Computed values

* AgAuTa2S6 (space group C2/m): PBEsol energy of mixing from AgTaS3 and AuTaS3 in the Cmcm structure -3.114 meV/atom